DFT results

Hf on W's site in free-standing monolayer 2H-WS2 was studied in HSE, where its preferred charge state when the Fermi level lies at the middle of the band gap equals -1 e, its upper end of the range of stable charges equals 0.00 e and its q_min (stable charge states) equals -2 e.

fluorine adatom on free-standing single-layer 1T-PtS2 was studied in r2SCAN+rVV10, where its preferred charge state when the Fermi level lies at the middle of the band gap equals 0.00 e.

Y on Pd's site in free-standing monolayer PdSe2 (pentagonal) was studied in rev-vdW-DF2, where its preferred charge state when the Fermi level lies at the middle of the band gap equals 0.00 e.

Within HSE, Bi on S's site in free-standing monolayer 1T-SnS2 (remark: a further charge may be stable; a charge is only barely stable) is found to have a preferred charge state when the Fermi level lies at the middle of the band gap of 1 e, an upper end of the range of stable charges of 2 e and a q_min (stable charge states) of -1 e.

substitutional SH at the Se site in a freestanding InSe monolayer was studied in rev-vdW-DF2, where its preferred charge state when the Fermi level lies at the middle of the band gap equals 1 e.

a single nickel atom adsorbed on a suspended GaSe monolayer was studied in rev-vdW-DF2, where its preferred charge state when the Fermi level lies at the middle of the band gap equals 0.00 e.

Within dielectric-dependent range-separated hybrid r2SCAN, Ta on Zr's site beside an adatom of H in free-standing monolayer 1T-ZrS2 is found to have a preferred charge state when the Fermi level lies at the middle of the band gap of 2 e, an upper end of the range of stable charges of 2 e and a q_min (stable charge states) of -1 e.

a single gold atom adsorbed on a suspended GaTe monolayer was studied in dielectric-dependent range-separated hybrid r2SCAN, where its preferred charge state when the Fermi level lies at the middle of the band gap equals 0.00 e, its upper end of the range of stable charges equals 1 e and its q_min (stable charge states) equals -1 e.

Zr on Mo's site in free-standing monolayer 2H-MoS2 was studied in r2SCAN+rVV10, where its preferred charge state when the Fermi level lies at the middle of the band gap equals -1 e.

gold adatom on free-standing single-layer 1T-HfS2 was studied in rev-vdW-DF2, where its preferred charge state when the Fermi level lies at the middle of the band gap equals 1 e.

Within rev-vdW-DF2, one Se adatom on the S-terminated face of free-standing Janus WSSe monolayer (2H phase) is found to have a preferred charge state when the Fermi level lies at the middle of the band gap of 0.00 e.

Within HSE, hafnium adatom on free-standing single-layer 1T-PtSe2 is found to have a preferred charge state when the Fermi level lies at the middle of the band gap of 0.00 e, an upper end of the range of stable charges of 1 e and a q_min (stable charge states) of -1 e.